First-principles data

Ba2SnTiO6 (P4mm) (Pm starting geometry) was studied in rSCAN, where its ΔHf equals -3.0 eV/atom.
Within PBEsol+D3, RbMg2AsSe (I-4m2) (ε_biax = -1.5% in the (001) plane) is found to have an energy difference ΔE with respect to the unstrained lattice of 3.195 meV per atom and an average in-plane stress (tensile positive) of -1.142 GPa.
SrMg2N2 (P-3m1) (ε_biax = -3.6% in the (0001) plane) was studied in DFT-r2SCAN, where its computed smallest direct gap equals 2.301 eV.
Within PBE+rVV10L, a 2D sheet of Bi2Te2S (remark: doubtful: it includes the strain energy of another functional's geometry) is found to have a ΔHf of -0.3 eV/atom.
Within DFT (LDA), Al2BiPO8 (P222) (remark: doubtful: it includes the strain energy of another functional's geometry) is found to have a ΔHf of -1.9 eV/atom.
Hf3Co3Ge2Si (P-62m) was studied in PET-OMat-S (machine-learned potential), where its bulk modulus B0 equals 169 GPa.
Within GFN1-xTB (tight binding), Co2NiSi6 (P-3m1) is found to have an atomic volume of 14 A^3/atom.
MoAs2 (I4/mmm) was studied in PBE+D3(BJ), where its lowest zone-centre optic mode frequency (negative when imaginary) equals 144.9 1/cm.